DFT results

[r2SCAN ΔSCF on r2SCAN+rVV10 geometries] Ge(100)-(2×1), with one OH and one H on each dimer, and every OH on the same side of the row, surface Ge atom (bonded to H and 3 Ge; 1.6 Å below the surface's top heavy atom; one of 4 alike) (remark: a 3p hole stands in for the 3d one): Ge 3d5/2 XPS binding energy on the vacuum scale with single-line experimental calibration = 33.93 eV, Ge 3d5/2 chemical shift referenced to the substrate's own Ge 3d5/2 line = 0.09 eV, initial-state component of the Ge 3d5/2 binding energy shift with respect to the substrate line = -0.06 eV, final-state contribution to the Ge 3d5/2 core-level shift relative to the substrate peak = 0.15 eV